formula	space group	case	functional	remark	result	expt.
clausthalite (lead selenide)	-	(001)-oriented surface, 12.2 Å film	HSE06@PBE	-	calculated direct gap E$_{g}$,dir 1.247 eV	bulk PbSe (rocksalt, Fm-3m): smallest direct gap 0.29 eV (300 K)
Ta2S5	C2/m	-	PBE+D3(BJ)	-	cell volume per atom 20.1 A^3/atom	-
CaZrCo$_{4}$Si$_{4}$ (010) surface	No. 12	5.7 Å film	PBE	-	work function φ 4.18 eV	-
Sc2GaN3	P-3m1	(10-10) surface, 8.2 Å film	PBE	-	ionisation energy 4.24 eV	-
antifluorite magnesium stannide (111) surface	-	7.9 Å film	r2SCAN	-	E$_{vac}$ − E$_{CBM}$ 2.84 eV	-
ScCu$_{2}$N$_{2}$I (11-20) surface	No. 187	9.7 Å film	r2SCAN	-	work function φ 4.55 eV	-
GaAl$_{4}$As$_{5}$	No. 160	S substitutional on As (SAs) (site 2 of 5), 1 in 15	PBEsol	-	unit-cell parameter a 4.019 Å; length of lattice vector c 48.96 Å; mean dopant-site bond length (CN = 4) 2.447 Å; relative change in mean atomic volume -0.633 %	-
RbCd$_{4}$As$_{3}$	No. 166	Se substitutional on As (SeAs) (8-fold site), 1 in 12	r2SCAN	doubtful: it includes the strain energy of another functional's geometry	substitution energy E$_{sub}$ -0.30 eV	-